Simulation summary

Q: What does r²SCAN give for Pd11SiIn4 in C2, no. 5 (dopants on mutually distant sites) (remark: doubtful)?
A: The pair interaction energy (negative = attractive) is -0.205 eV.

Q: What does LDA give for the (010) surface of Bi4S5Se in C2/m (6.1 Å film)?
A: The CBM depth below vacuum is 4.82 eV.

Task: estimate the r²SCAN result for a neutral native Ga interstitial (Ga_i) in SrAg2GaSn in Imm2, no. 44 (supercell of 25 atoms).
Answer: density of states within about 0.4 eV of the Fermi energy 0.331 states/eV per atom

Q: What does HSE06 give for Zr substituting for Nb (site 1 of 2) in TaNb2N3 in P-3m1 (1 in 16)?
A: The substitution energy E_sub is -0.89 eV.

Q: What does r²SCAN give for PtNi2Cu3 in Pm, no. 6?
A: The density of states within about 0.4 eV of the Fermi energy is 0.923 states/eV per atom.

Task: estimate the r2SCAN+rVV10 result for the Ta2WC3 (001) surface in I4/mmm, no. 139 (13.2 Å thin film).
Answer: density of states within about 0.2 eV of the Fermi energy 0.379 states/eV per atom

Q: What does MACE-MPA-0 (machine-learned potential) give for the ScHf2Si2 (100) surface in P4/mbm, no. 127 (10.5 Å thin film)?
A: The surface energy σ is 2.06 J/m^2.

Task: estimate the HISS result for the La3Cu2Zn (110) surface in P4/mmm, no. 123 (5.1 Å thin film).
Answer: vacuum work function 2.65 eV

Q: What does PBEsol give for the La2RhGa (010) surface in P21/m, no. 11 (3.9 Å thin film)?
A: The surface energy σ is 0.99 J/m^2.

Q: What does r²SCAN give for CaAlGaB2O7 in R3c, no. 161?
A: The atomic volume is 13.4 Å3/atom.

Q: What does r²SCAN give for the Sr2MnO3Cl (100) surface in P4/nmm, no. 129 (3.9 Å thin film)?
A: The net magnetization is 0.57 μB/atom.

Task: estimate the HSE06 result for TiMo2NbSe8 in Pmm2, no. 25.
Answer: calculated bandgap 0.00 eV

Q: What does HSE06 give for a neutral W vacancy (V_W) in K3WS4 in I-43m, no. 217 (supercell of 32 atoms) (remark: doubtful: the average over energy may be far from the value at the Fermi level itself, and can even change the other way)?
A: The density of states within about 0.4 eV of the Fermi energy is 0.271 states/eV per atom.

Q: What does vdW-DF-C09 give for Sr3Ag2Zn2P4 in P-3m1, no. 164?
A: The density of states within about 0.4 eV of the Fermi energy is 0.093 states/eV per atom.

Task: estimate the r²SCAN result for the (100) surface of BaCu2P2 in I4/mmm (7.9 Å film).
Answer: surface energy σ 0.79 J/m^2

Q: What does r²SCAN give for CdHg4STe4 in Imm2?
A: The unit-cell edge length a is 4.560 Å, the b is 22.80 Å, the length of lattice vector c is 6.412 Å, the crystallographic density Dx is 7.257 g/cm^3, the average nearest-neighbour interatomic distance is 2.728 Å and the shortest nearest-neighbor distance is 2.607 Å.

Task: estimate the r²SCAN result for Sr2Rh3Sb4 in Fmmm.
Answer: atomic volume 24.0 Å3/atom

Q: What does optB86b-vdW give for TaV2Ir3Rh3Co3 in P-1, no. 2?
A: The density of states within about 0.4 eV of the Fermi energy is 0.775 states/eV per atom.

Task: estimate the r²SCAN result for NbPt2 in I4/mmm.
Answer: density of states within about 0.2 eV of the Fermi energy 0.434 states/eV per atom and mean magnitude of the group velocity on the Fermi surface 5.063 10⁵ m/s

Q: What does r²SCAN give for the sodium nickel oxide (010) surface in P21/c, no. 14 (6.0 Å thin film)?
A: The E_vac − E_VBM is 4.29 eV.

Task: estimate the r²SCAN result for Zn substituting for Au (next to 5 Au, 4 Sc and 1 V) in ScVAu4 in P4/mmm (1 in 16).
Answer: density of states within about 0.4 eV of the Fermi energy 0.443 states/eV per atom, spin polarization near the Fermi level 34.07 %, total magnetic moment per cell 7.67 μ_B and maximum site-projected spin moment 2.220 μ_B

Q: What does PBEsol give for a neutral Al vacancy (V_Al) (next to 2 Ag, 8 Al and 2 Cu) in TiAgCuAl9 in P4mm, no. 99 (supercell of 24 atoms)?
A: The density of states within about 0.4 eV of the Fermi energy is 0.424 states/eV per atom.

Q: What does PBEsol+SOC give for La3Cr2N6 in I4/mmm, no. 139 (remark: doubtful)?
A: The net magnetization is 0.01 μB/atom.

Task: estimate the TM result for Y3GaN in R-3m.
Answer: density of states within about 0.4 eV of the Fermi energy 0.380 states/eV per atom

Task: estimate the GW (G0W0 from r2SCAN) result for a neutral Cd-on-Zn antisite in Mg3Cd3Zn2O8 in C2/m (32-atom cell).
Answer: calculated maximum gap around the Fermi energy 2.559 eV and calculated HOMO-LUMO energy gap ΔEHL 2.559 eV

Task: estimate the LDA result for the CASN (100) surface in P21, no. 4 (9.8 Å thin film) (remark: doubtful: it includes the strain energy of another functional's geometry).
Answer: surface energy σ 1.73 J/m^2

Q: What does BLYP give for the SrIrNiSb2 (100) surface in P4/nmm, no. 129 (13.6 Å thin film) (remark: doubtful: it includes the strain energy of another functional's geometry)?
A: The surface energy σ is 0.30 J/m^2.

Q: What does HSE06 give for PtCu4 in I4/mmm, no. 139 (remark: doubtful: it includes the strain energy of another functional's geometry)?
A: The E_f is -0.09 eV per atom.

Task: estimate the LDA result for Ge substituting for Si (site 7 of 10) in Sn2Si5 in P1 (1 in 20).
Answer: density of states within about 0.4 eV of the Fermi energy 0.111 states/eV per atom

Task: estimate the r2SCAN+SOC result for Al substituting for In (next to 4 S) in In6Se3S5 in R3m (1 in 12).
Answer: density of states within about 0.4 eV of the Fermi energy 0.215 states/eV per atom

Q: What does M05-2X give for Cu4Zn2TiGeS8 in Pm, no. 6?
A: The median of the optical transition energies is 9.569 eV.

Q: What does r²SCAN give for PtAlIn3Ga in I212121, no. 24?
A: The bulk elastic modulus is 75 GPa.